Simulation summary

amorphous InGaZnO4 (cooled at 3 K/ps), Ga atom (bonded to 4 O; 3.76 Å from the defect) at an O vacancy holding one H (charge +1; as H on metal; the missing O was bonded to 2 In, 1 Ga and 1 Zn; nearest metals In at 2.1 Å, Zn at 2.2 Å, Ga at 2.2 Å, In at 2.8 Å and Ga at 3.3 Å)
functional: HSE06 on r2SCAN geometries
remark: such values missed their lab check; a learned potential made the glass; includes a lasting rearrangement of the glass
quadrupole coupling C_Q of ⁷¹Ga: -15.9 MHz